Crystal & Case & Theory & Remark & Quadrupole coupling C_Q of ⁷¹Ga [MHz] \\
\hline
InGaZnO₄ in a low-density amorphous state at 5.53 g/cm³ & Ga atom (bonded to 4 O at 1.79 to 1.87 Å), melt-quench model no. 3, without defects & LAK on r2SCAN geometries & such values missed their lab check; a learned potential made the glass & -16.9 \\